HSE06 gives CaCu2O3 [Pmmn] a formation energy from the elements of -1.28 eV per atom.
r2SCAN+D4 gives Cd2Zn2TeS3 [Cm] a formation energy from the elements of -0.79 eV per atom.
SevenNet-l3i5+D3(BJ) (machine-learned potential) gives Hf₂ZrS₄Se₂ [P3m1] a formation energy from the elements of -1.56 eV per atom.
AM05 gives NiCuGe [Amm2] a formation energy from the elements of -0.02 eV per atom.